α-cristobalite SiO₂(101) slab with single (Q3) silanols at a coverage of 4.9 nm⁻², surface O atom (bonded to 2 Si, and to Y of the adsorbate; 1.7 Å below the adsorbate-free surface's top heavy atom) beside the adsorbed product of the step Y-O-H* + HfCl4 → Y-O-HfCl3* + HCl (earlier: YCp3 binds at O-H and loses Cp as CpH, then H2O replaces the grafted group's Cp with OH, releasing CpH (twice)), areal coverage of 0.61 per square nanometer
functional: r²SCAN+rVV10
remark: one OH had gained or lost an atom beforehand, which the equation doesn't show; the product may have lower forms
minimum O–Si bond length: 1.64 angstrom
longest O–Si bond: 1.65 angstrom
O–Y bond length to the adsorbate: 2.70 angstrom